Computed values

Formula	Space group	System	Theory	Remark	Energy of formation [eV/atom]
tetragonal Ga2 In3 Te5	#139	-	r2SCAN+SOC	doubtful: it includes the strain energy of another functional's geometry	-0.30
monoclinic In1 S1 Se2 Y1	#8	-	rev-vdW-DF2	-	-1.25
monoclinic Hf3 S2 Se8 Ti2	#12	sheet, 1L	rVV10	-	-1.17
Pd10Sn2TeSe3	Amm2	-	rev-vdW-DF2	-	-0.40
Cs2ZnCl4F	P4/mmm	-	SevenNet-l3i5 (machine-learned potential)	-	-1.60
tetragonal Au8 Rh1	#139	-	vdW-DF3-opt1	doubtful: it includes the strain energy of another functional's geometry	0.05
tetragonal Ru1 Ta8	#139	-	PBEsol	-	-0.13
tetragonal Ca1 Ge2 Rh2 Sr1	#99	-	PET-OMAD-S (machine-learned potential)	-	-0.76